Computed values

[r2SCAN, Reuss's bound at 300 K] Ag2CdGeS4 (Pmn21): r2SCAN-calculated K_Reuss at 300 K = 56.7 GPa
[r2SCAN+rVV10, Reuss's bound at 300 K] GaHgSbTe (R3m, No. 160): r2SCAN-calculated K_Reuss at 300 K = 47.1 GPa